tetragonal Fe$_{3}$GeO$_{4}$ (space group I$\bar{4}$2m, tetragonal), at 6 GPa by PBEsol (remark: not the ground state) -> magnetic moment 1.50 μB per atom
Ti3NbCu2 (space group P4/mmm) by r2SCAN -> density of states within about 0.2 eV of the Fermi level 1.415 states/eV per atom
tetragonal Sn$_{5}$MgO$_{6}$ (space group P4mm, tetragonal) by rev-vdW-DF2 -> volume 17.9 Å³ per atom
cubic Hf$_{4}$O (space group Pm$\bar{3}$m, cubic) by MACE-MPA-0 (machine-learned potential) (remark: without LO-TO splitting) -> highest zone-center phonon 367 cm⁻¹
rhombohedral In$_{4}$Ga$_{3}$P$_{5}$Bi$_{2}$ (space group R3m, rhombohedral) by v2-sregTM -> density of states within about 0.4 eV of the Fermi level 0.352 states/eV per atom
tetragonal Mg$_{5}$TiZr$_{4}$ (space group P4/mmm, tetragonal) by HSE06 (remark: doubtful: it includes the strain energy of another functional's geometry) -> formation energy 0.13 eV per atom
C14H8ClNO2 (space group P212121) by rVV10 (remark: without LO-TO splitting) -> highest zone-center phonon 3138 cm⁻¹
rhombohedral GaHgSbTe (space group R3m, rhombohedral) by SevenNet-l3i5 (machine-learned potential) -> formation energy -0.17 eV per atom
rhombohedral Hg$_{3}$MgS$_{2}$Se$_{2}$ (space group R3m, rhombohedral), +2% biaxial strain in the (0001) plane by MACE-MPA-0 (machine-learned potential) -> energy relative to the unstrained cell 5.583 meV/atom, mean in-plane stress, positive in tension 1.573 GPa
monoclinic C$_{10}$H$_{10}$Br$_{6}$IN$_{2}$P (space group C2/m, monoclinic) by PET-MAD-S 1.6+D3(BJ) (machine-learned potential) -> formation energy -0.16 eV per atom
monoclinic LiSeAsS (space group Cm, monoclinic), +0.5% biaxial strain in the (100) plane by SCAN -> energy relative to the unstrained cell 0.132 meV/atom, mean in-plane stress, positive in tension 0.449 GPa
cubic Zr$_{4}$BN$_{3}$ (space group Pm$\bar{3}$m, cubic) by r2SCAN -> volume 12.6 Å³ per atom
monoclinic CrNaO$_{2}$ (space group C2/m, monoclinic), on the lattice of InCrO2 by PBEsol -> magnetic moment 0.00 μB per atom
tetragonal Al$_{2}$Fe$_{3}$Ti (space group P4/mmm, tetragonal) by PET-OMat-S (machine-learned potential) -> bulk modulus 160 GPa
orthorhombic BaCd$_{3}$O$_{4}$ (space group Cmmm, orthorhombic) by r2SCAN -> volume 15.0 Å³ per atom
tetragonal Fe$_{5}$BPb$_{2}$ (space group I4/mcm, tetragonal) by PBEsol (remark: doubtful: it relaxed to a cell whose proportions differ from the given one's by over 8%) -> density of states within about 0.4 eV of the Fermi level 0.969 states/eV per atom, spin polarisation near the Fermi level -56.67 %, largest spin moment on one atom 2.282 μB
rhombohedral Hg$_{6}$BeTe$_{7}$ (space group R3, rhombohedral) by PBEsol -> shear modulus (Hill average) 15.69 GPa, Young's modulus (Hill average) 42.05 GPa, elastic constant C11 68.76 GPa, elastic constant C12 33.17 GPa, elastic constant C13 29.07 GPa, elastic constant C33 73.95 GPa
cubic CoNi (space group Pm$\bar{3}$m, cubic) by RPA@PBEsol (remark: doubtful: it includes the strain energy of another functional's geometry) -> formation energy 0.11 eV per atom
tetragonal Al$_{4}$Ni$_{2}$PtIr (space group I4mm, tetragonal) by AM05 (remark: doubtful: it includes the strain energy of another functional's geometry) -> formation energy -0.80 eV per atom
tetragonal FeMn$_{3}$Ti$_{4}$ (space group I4/mmm, tetragonal), I4/mmm order with 50% unlike pairs by mBEEF (remark: doubtful: it includes the strain energy of another functional's geometry) -> energy relative to the P4/mmm order -1.282 meV/atom
rhombohedral SnPb$_{4}$Se$_{3}$Te$_{2}$ (space group R3m, rhombohedral), -1.5% biaxial strain in the (11-20) plane by PET-OMat-S (machine-learned potential) -> energy relative to the unstrained cell 3.175 meV/atom, mean in-plane stress, positive in tension -1.108 GPa
Sc2S3 (space group Fddd), at 0.5 GPa by PBEsol -> volume 20.4 Å³ per atom
monoclinic Pb$_{2}$SiTeSe$_{3}$ (space group P2$_{1}$/m, monoclinic) by r2SCAN (remark: doubtful) -> hole mass (harmonic mean over directions) 1.463 m_e
tetragonal IrSr$_{2}$ (space group I4/mcm, tetragonal) by PBEsol -> density of states within about 0.2 eV of the Fermi level 0.536 states/eV per atom, energy relative to the Fm-3m structure -30.05 meV/atom, shear modulus (Hill average) 22.04 GPa, Young's modulus (Hill average) 56.85 GPa, Poisson's ratio (Hill average) 0.289, longitudinal speed of sound in a polycrystal 3.236 km/s